Relaxed structures from a DFT study of Ti on Ga's site at the Ga core of the 90° Shockley partial in GaAs (F-43m)

They can include metastable forms and reference structures, such as a clean host or a free molecule. Learned potentials proposed many of the starting structures, and made any amorphous part.

The defect in the dipole's cell (As288Ga287Ti, charge +3), relaxed in r2SCAN:
576
Lattice="19.6274 -19.6999 0.0151 21.968 19.6999 -0.0305 0 0 16.0337" pbc="T T T"
As 20.428 -16.82 0.013
As 15.676 -13.534 0.012
As 22.614 -13.524 0.009
Ga 17.994 -12.71 0.012
As 10.979 -10.263 0.022
As 17.966 -10.251 0.007
Ga 20.284 -9.433 0.005
As 20.323 -6.974 0.001
As 27.201 -6.982 -0.003
Ga 29.507 -6.198 0.016
Ga 8.628 -6.113 0.018
Ga 22.641 -6.149 -0.002
As 29.566 -3.742 0.008
As 8.564 -3.628 0.01
Ga 3.829 -2.869 0.016
Ga 1.113 0.427 0.026
Ga 14.35 0.636 0.002
As 35.445 2.821 0.003
Ga 16.617 3.743 -0.011
Ga 23.474 3.715 -0.012
Ga 37.754 3.709 -0.011
As 30.599 6.1 0.029
As 16.682 6.174 -0.003
As 23.582 6.168 -0.007
Ga 32.937 6.946 0
Ga 18.994 6.983 -0.007
Ga 25.916 6.981 0
As 12.134 9.409 -0.01
As 19.016 9.429 -0.001
As 25.955 9.446 -0.003
Ga 14.431 10.205 0.024
Ga 21.319 10.261 -0.008
Ga 28.283 10.266 0.012
As 21.286 12.717 -0.011
As 28.271 12.743 -0.005
Ga 16.693 13.461 -0.011
Ga 23.591 13.542 -0.013
As 23.49 16.001 -0.02
Ga 18.856 16.795 -0.02
As 3.477 -0.415 0.083
Ga 30.586 3.614 0.083
As 14.407 12.641 0.067
Ga 31.878 -3.017 0.214
As 32.437 -0.628 0.723
As 34.731 -0.621 1.739
As 12.224 -3.606 1.9
As 28.792 -0.476 1.943
Ga 24.328 0.429 1.925
As 16.982 -16.817 2.012
Ga 19.28 -15.978 2.017
As 19.164 -13.529 2.014
As 26.036 -13.481 1.997
Ga 14.467 -12.752 2.017
Ga 21.464 -12.705 2.012
As 14.464 -10.268 2.012
As 21.435 -10.253 2.007
As 28.302 -10.238 1.991
Ga 30.615 -9.501 2.001
Ga 9.814 -9.415 2.031
Ga 16.798 -9.443 2.014
Ga 23.735 -9.425 2.007
As 30.608 -7.078 2.005
As 16.841 -6.973 2.016
As 23.768 -6.975 2.001
As 9.828 -6.919 2.022
Ga 19.178 -6.159 2.006
Ga 26.073 -6.169 1.998
Ga 12.174 -6.098 1.964
As 19.306 -3.697 2.007
As 26.167 -3.714 1.992
As 5.06 -3.645 2.027
Ga 35.112 -3.04 2.006
Ga 14.646 -2.886 1.968
Ga 21.646 -2.86 1.994
Ga 28.473 -2.932 2.008
As 15.074 -0.435 2.017
As 21.968 -0.412 1.975
Ga 17.445 0.421 1.99
Ga 39.279 0.432 1.971
As 4.224 2.909 2.004
As 10.844 2.872 1.995
As 17.686 2.868 1.99
As 24.631 2.874 1.98
Ga 34.154 3.566 2.007
Ga 13.151 3.735 2.02
Ga 20.014 3.704 1.989
Ga 27.008 3.668 1.993
Ga 6.467 3.79 1.978
As 27.084 6.137 1.997
As 34.099 6.067 1.995
As 13.222 6.17 1.999
As 20.118 6.155 1.996
Ga 29.433 6.934 2.039
Ga 8.687 7.041 1.959
Ga 15.541 6.952 2.008
Ga 22.435 6.992 1.996
As 15.564 9.393 2.022
As 29.46 9.423 2.015
As 22.475 9.45 1.997
Ga 17.861 10.225 2.004
Ga 24.794 10.277 1.998
As 17.831 12.675 2.004
As 24.778 12.744 1.994
Ga 20.118 13.516 1.994
Ga 27.1 13.576 2
As 20.014 15.972 1.982
Ga 22.294 16.813 1.98
As 21.973 19.271 1.985
Ga 32.895 -6.302 2.113
Ga 7.401 -2.816 2.053
Ga 4.642 0.487 2.051
As 31.707 2.769 2.135
As 32.859 -3.873 2.238
As 7.168 -0.317 2.179
Ti 9.981 0.535 2.176
Ga 31.037 0.394 2.45
As 11.707 -0.421 3.702
As 38.087 -0.432 3.914
Ga 27.647 0.404 3.896
Ga 35.698 0.412 3.877
As 20.435 -16.821 4.018
Ga 22.712 -15.973 4.037
As 15.673 -13.546 4.017
As 22.609 -13.529 4.019
Ga 17.993 -12.719 4.017
Ga 24.893 -12.702 4.018
As 10.979 -10.275 4.029
As 17.969 -10.261 4.013
As 24.86 -10.262 4.01
Ga 27.153 -9.464 4.003
Ga 13.303 -9.411 4.012
Ga 20.285 -9.44 4.011
As 20.327 -6.983 4.006
As 27.158 -7.036 4.004
As 13.326 -6.919 3.997
Ga 29.469 -6.331 4.009
Ga 22.64 -6.152 4.003
Ga 8.666 -6.061 4.037
Ga 15.679 -6.127 4.015
As 29.463 -3.918 3.997
As 36.245 -3.771 4.029
As 15.771 -3.651 4.019
As 22.76 -3.698 3.995
As 8.679 -3.546 4.047
Ga 3.805 -2.876 4.02
Ga 11.127 -2.857 3.97
Ga 18.156 -2.861 4.002
Ga 25.076 -2.874 3.992
As 3.491 -0.416 4.007
As 18.467 -0.411 4.035
As 25.345 -0.422 3.964
Ga 1.146 0.431 3.985
Ga 20.843 0.425 3.992
Ga 14.018 0.464 4.02
As 28.145 2.827 4.02
As 14.268 2.89 3.99
As 21.135 2.872 3.99
As 35.416 2.853 3.995
As 7.535 3.048 4.026
Ga 16.591 3.703 3.997
Ga 23.478 3.704 3.985
Ga 37.752 3.697 3.979
Ga 9.796 3.902 3.994
As 16.67 6.146 4.009
As 23.587 6.163 3.994
As 9.825 6.302 3.973
Ga 32.938 6.931 4.009
Ga 12.132 7.026 4.006
Ga 18.98 6.968 4
Ga 25.921 6.982 3.998
As 12.132 9.447 4.005
As 19.011 9.416 4.003
As 25.965 9.452 3.999
Ga 14.441 10.197 4.035
Ga 21.312 10.254 4.001
Ga 28.296 10.282 4.011
As 21.281 12.709 3.997
As 28.3 12.77 4.003
Ga 16.694 13.48 4.015
Ga 23.584 13.535 3.995
As 23.475 15.992 3.985
Ga 18.86 16.816 3.978
Ga 30.569 3.605 4.131
As 30.593 6.091 4.072
As 14.427 12.623 4.075
Ga 31.673 -3.044 4.241
Ga 8.083 0.685 4.337
As 31.156 -0.641 4.769
Ga 10.398 0.613 5.459
As 28.852 -0.623 5.756
As 34.786 -0.484 5.926
Ga 39.264 0.421 5.924
As 10.915 2.966 5.93
As 16.958 -16.826 6.017
Ga 19.265 -15.994 6.024
As 19.156 -13.541 6.023
As 26.028 -13.478 6.039
Ga 14.505 -12.711 6.023
Ga 21.457 -12.714 6.027
As 21.427 -10.262 6.019
As 14.484 -10.243 6.012
As 28.301 -10.233 6.014
Ga 30.61 -9.478 6.029
Ga 9.814 -9.42 6.035
Ga 16.813 -9.43 6.014
Ga 23.726 -9.436 6.014
As 30.607 -7.051 6.035
As 16.854 -6.968 6.004
As 23.755 -6.989 6.01
As 9.826 -6.926 6.039
Ga 19.187 -6.154 6.006
Ga 26.059 -6.197 6.01
Ga 12.17 -6.091 6.02
As 26.128 -3.753 6.006
As 5.006 -3.7 6.022
As 19.312 -3.697 5.994
As 12.228 -3.594 6.037
Ga 28.429 -3.027 5.982
Ga 21.65 -2.862 5.997
Ga 35.087 -2.947 6.016
Ga 7.313 -2.837 6.028
Ga 14.633 -2.798 6.043
As 21.963 -0.415 5.989
Ga 4.493 0.44 6.047
Ga 17.298 0.423 6.043
Ga 24.293 0.439 5.98
As 4.21 2.891 6.028
As 17.681 2.862 6.003
As 24.609 2.882 5.998
Ga 13.211 3.748 6.006
Ga 20.008 3.693 5.994
Ga 26.971 3.695 5.995
Ga 34.234 3.683 6.038
As 20.116 6.149 6.002
As 34.152 6.145 6.012
As 13.25 6.183 5.997
As 27.071 6.155 6.01
Ga 8.685 7.041 6
Ga 15.555 6.971 6.021
Ga 22.432 6.978 5.999
Ga 29.416 6.961 6.048
As 15.576 9.407 6.036
As 22.468 9.436 6.003
As 29.452 9.439 6.023
Ga 17.873 10.225 6.009
Ga 24.785 10.255 6.004
As 17.847 12.669 6.007
As 24.755 12.716 5.999
Ga 20.125 13.531 6
Ga 27.07 13.538 6.003
As 20.018 15.988 5.987
Ga 22.301 16.826 5.989
As 22.002 19.287 5.959
Ga 32.904 -6.29 6.089
As 6.792 -0.4 6.088
Ga 6.451 3.791 6.061
As 32.873 -3.857 6.17
As 14.884 -0.34 6.152
As 31.907 2.819 6.15
Ga 32.557 0.439 6.458
As 10.158 -0.409 7.696
Ga 10.815 -2.808 7.936
As 25.5 -0.419 7.922
Ga 27.898 0.417 7.889
Ga 35.943 0.387 7.88
As 20.42 -16.825 8.032
Ga 22.698 -15.984 8.043
As 15.677 -13.535 8.031
As 22.612 -13.53 8.031
Ga 17.995 -12.712 8.03
Ga 24.886 -12.663 8.032
As 10.979 -10.264 8.042
As 17.967 -10.252 8.022
As 24.872 -10.224 8.022
Ga 13.311 -9.431 8.02
Ga 20.284 -9.432 8.022
Ga 27.174 -9.418 8.017
As 13.355 -6.954 8.002
As 20.324 -6.973 8.015
As 27.201 -6.977 8.019
Ga 29.508 -6.197 8.033
Ga 8.593 -6.139 8.04
Ga 15.702 -6.15 8.009
Ga 22.64 -6.147 8.014
As 36.238 -3.794 8.003
As 8.505 -3.675 8.045
As 15.828 -3.689 7.996
As 22.763 -3.688 8.005
As 29.567 -3.741 8.026
Ga 3.814 -2.869 8.038
Ga 18.189 -2.87 8.001
Ga 25.084 -2.86 8.003
As 18.52 -0.425 7.981
As 38.246 -0.437 7.965
Ga 1.124 0.421 8.033
Ga 20.847 0.427 7.977
As 35.446 2.821 8.02
As 7.612 2.897 8.016
As 21.133 2.873 8
As 28.179 2.856 7.977
As 14.353 3.003 8.011
Ga 23.469 3.711 8.001
Ga 37.755 3.707 8.007
Ga 9.849 3.795 7.966
Ga 16.638 3.763 8.009
As 30.598 6.099 8.046
As 9.833 6.222 7.978
As 16.71 6.192 8.019
As 23.577 6.164 8.008
Ga 32.936 6.945 8.018
Ga 12.13 7.001 8
Ga 19.007 6.998 8.01
Ga 25.909 6.973 8.015
As 12.133 9.423 8.005
As 19.026 9.441 8.016
As 25.945 9.434 8.014
Ga 14.433 10.213 8.041
Ga 28.271 10.249 8.028
Ga 21.324 10.267 8.008
As 21.286 12.721 8.006
As 28.246 12.716 8.015
Ga 16.696 13.466 8.005
Ga 23.589 13.542 8.005
As 23.481 15.998 7.996
Ga 18.861 16.799 7.995
As 3.48 -0.414 8.086
Ga 7.885 0.429 8.103
Ga 30.584 3.614 8.099
As 14.41 12.649 8.083
Ga 31.88 -3.016 8.231
Ga 13.87 0.624 8.259
As 32.439 -0.627 8.742
Ga 11.637 0.631 9.332
As 34.735 -0.62 9.756
As 12.243 -3.573 9.885
Ga 24.332 0.431 9.933
As 10.962 2.943 9.935
As 16.979 -16.819 10.031
Ga 19.277 -15.983 10.037
As 19.164 -13.532 10.032
As 26.035 -13.497 10.015
Ga 14.466 -12.75 10.036
Ga 21.463 -12.706 10.032
As 14.463 -10.266 10.032
As 21.434 -10.253 10.025
As 28.303 -10.247 10.012
Ga 30.612 -9.498 10.018
Ga 9.815 -9.405 10.048
Ga 16.798 -9.443 10.027
Ga 23.732 -9.421 10.026
As 30.608 -7.075 10.024
As 16.843 -6.974 10.023
As 23.766 -6.971 10.019
As 9.83 -6.909 10.036
Ga 19.178 -6.157 10.019
Ga 26.072 -6.166 10.02
Ga 12.176 -6.064 9.969
As 5.028 -3.677 10.047
As 19.308 -3.696 10.014
As 26.165 -3.711 10.011
Ga 35.114 -3.039 10.023
Ga 21.647 -2.857 10.006
Ga 28.472 -2.932 10.025
Ga 14.683 -2.821 9.979
As 28.789 -0.476 9.958
As 15.217 -0.409 10.013
As 21.978 -0.409 9.971
Ga 17.506 0.421 10.013
Ga 39.291 0.431 9.99
As 4.223 2.875 10.023
As 17.715 2.873 10.007
As 24.63 2.876 9.996
Ga 34.154 3.566 10.025
Ga 20.022 3.706 10.009
Ga 27.006 3.67 10.009
Ga 6.465 3.767 9.989
Ga 13.201 3.842 9.977
As 27.084 6.138 10.014
As 34.098 6.067 10.013
As 20.128 6.158 10.013
As 13.27 6.251 10.016
Ga 8.688 7.027 9.974
Ga 15.576 6.998 10.021
Ga 22.438 6.991 10.014
As 15.584 9.427 10.039
As 22.473 9.447 10.015
As 29.461 9.425 10.031
Ga 17.876 10.247 10.021
Ga 24.788 10.268 10.017
As 17.839 12.691 10.021
As 24.763 12.729 10.013
Ga 20.125 13.526 10.012
Ga 27.079 13.559 10.021
As 20.017 15.979 10.001
Ga 22.296 16.817 10
As 21.99 19.276 10.006
Ga 32.895 -6.3 10.13
Ga 7.342 -2.809 10.087
Ga 4.642 0.433 10.091
Ga 29.433 6.936 10.057
As 7.025 -0.352 10.231
As 31.706 2.769 10.152
As 32.86 -3.871 10.256
Ga 31.035 0.394 10.466
As 11.757 -0.357 11.667
Ga 11.186 -2.754 11.94
As 38.091 -0.431 11.931
Ga 27.644 0.406 11.913
Ga 35.701 0.412 11.894
Ga 9.828 3.825 11.947
As 20.434 -16.824 12.039
Ga 22.714 -15.984 12.038
As 15.672 -13.545 12.035
As 22.61 -13.537 12.035
Ga 17.992 -12.719 12.033
Ga 24.893 -12.703 12.026
As 10.98 -10.268 12.045
As 17.967 -10.26 12.029
As 24.86 -10.263 12.026
Ga 27.156 -9.472 12.021
Ga 13.3 -9.394 12.028
Ga 20.284 -9.437 12.027
As 20.325 -6.98 12.021
As 27.159 -7.041 12.023
As 13.323 -6.897 12.009
Ga 29.469 -6.333 12.028
Ga 15.685 -6.135 12.023
Ga 22.638 -6.148 12.021
Ga 8.674 -6.021 12.043
As 29.462 -3.919 12.015
As 36.246 -3.769 12.047
As 15.791 -3.669 12.015
As 22.758 -3.693 12.012
As 8.709 -3.506 12.045
Ga 3.796 -2.88 12.041
Ga 18.174 -2.865 12.018
Ga 25.075 -2.869 12.01
As 18.566 -0.423 12.028
As 25.341 -0.417 11.981
Ga 1.147 0.426 12.026
Ga 14.058 0.423 11.967
Ga 20.906 0.427 12.011
As 28.145 2.829 12.037
As 14.288 2.881 11.953
As 21.148 2.877 12.012
As 35.415 2.853 12.013
As 7.559 2.995 12.013
Ga 16.586 3.701 11.998
Ga 23.486 3.709 12.007
Ga 37.751 3.696 11.997
As 16.683 6.147 12.02
As 9.839 6.246 11.968
As 23.593 6.168 12.013
Ga 32.938 6.935 12.026
Ga 12.13 7.033 12.011
Ga 18.986 6.97 12.014
Ga 25.926 6.987 12.016
As 19.015 9.418 12.02
As 12.128 9.453 12.025
As 25.969 9.457 12.017
Ga 21.314 10.254 12.019
Ga 28.301 10.292 12.027
As 21.279 12.709 12.016
As 28.309 12.779 12.017
Ga 16.695 13.482 12.034
Ga 23.581 13.532 12.014
As 23.469 15.988 12.007
Ga 18.861 16.817 11.998
As 3.479 -0.42 12.061
Ga 30.568 3.608 12.148
As 30.593 6.095 12.089
Ga 14.441 10.2 12.051
As 14.427 12.626 12.094
Ga 31.672 -3.045 12.259
Ga 8.055 0.611 12.304
As 31.153 -0.641 12.785
Ga 10.31 0.653 13.338
As 28.849 -0.623 13.773
As 34.783 -0.485 13.941
Ga 39.257 0.42 13.948
As 10.916 2.956 13.946
Ga 13.194 3.746 13.922
As 16.958 -16.826 14.035
Ga 19.265 -15.993 14.038
As 19.155 -13.539 14.04
As 26.034 -13.483 14.044
Ga 14.504 -12.708 14.038
Ga 21.457 -12.713 14.037
As 21.426 -10.26 14.034
As 28.309 -10.258 14.027
As 14.482 -10.238 14.026
Ga 30.61 -9.482 14.048
Ga 9.818 -9.407 14.049
Ga 16.813 -9.431 14.031
Ga 23.725 -9.435 14.027
As 16.853 -6.97 14.021
As 23.753 -6.988 14.026
As 9.834 -6.908 14.044
Ga 19.186 -6.157 14.025
Ga 26.058 -6.197 14.025
Ga 12.171 -6.058 14.036
As 26.126 -3.753 14.022
As 5.019 -3.7 14.035
As 19.317 -3.699 14.017
As 12.227 -3.55 14.04
Ga 28.427 -3.027 13.999
Ga 14.653 -2.87 14.046
Ga 21.655 -2.861 14.019
Ga 35.085 -2.948 14.033
Ga 7.334 -2.845 14.031
As 15.062 -0.422 14.015
As 21.981 -0.414 14.025
Ga 17.444 0.427 14.02
Ga 24.305 0.442 14.009
As 4.224 2.888 14.033
As 17.683 2.873 14.015
As 24.615 2.886 14.019
Ga 20.015 3.701 14.015
Ga 26.975 3.699 14.015
Ga 6.467 3.788 14.018
As 34.152 6.146 14.028
As 13.252 6.179 14.001
As 20.119 6.153 14.02
As 27.075 6.16 14.028
Ga 8.7 7.008 13.989
Ga 15.554 6.969 14.019
Ga 22.437 6.982 14.018
As 22.471 9.438 14.021
As 29.457 9.448 14.04
Ga 17.872 10.223 14.024
Ga 24.788 10.258 14.021
As 17.845 12.667 14.025
As 24.761 12.718 14.017
Ga 20.124 13.529 14.018
Ga 27.077 13.541 14.015
As 20.017 15.986 14.007
Ga 22.298 16.825 14.009
As 21.991 19.284 13.989
As 30.606 -7.055 14.055
Ga 32.902 -6.292 14.108
As 6.812 -0.423 14.14
Ga 4.506 0.437 14.097
Ga 34.234 3.684 14.054
Ga 29.42 6.968 14.066
As 15.575 9.405 14.051
As 32.872 -3.859 14.188
As 31.907 2.82 14.166
Ga 32.555 0.439 14.473
As 25.504 -0.42 15.949
As 10.569 -0.2 15.871
Ga 27.901 0.417 15.909
Ga 35.936 0.387 15.897
Ga 22.706 -15.974 16.037
Ga 24.891 -12.664 16.036
As 24.874 -10.225 16.034
Ga 13.31 -9.429 16.035
Ga 27.177 -9.425 16.023
As 13.351 -6.949 16.015
Ga 15.703 -6.164 16.032
As 36.235 -3.799 16.02
As 15.832 -3.702 16.024
As 22.764 -3.69 16.027
Ga 18.196 -2.879 16.026
Ga 25.085 -2.86 16.022
Ga 10.878 -2.731 15.993
As 18.525 -0.431 16.022
As 38.234 -0.44 15.983
Ga 20.858 0.427 16.014
Ga 8.02 0.483 16.017
As 7.594 2.925 16.015
As 21.135 2.874 16.021
As 28.182 2.856 15.995
As 14.257 3.014 16.004
Ga 9.836 3.796 15.963
As 9.837 6.218 16.004
Ga 12.134 6.984 16.008
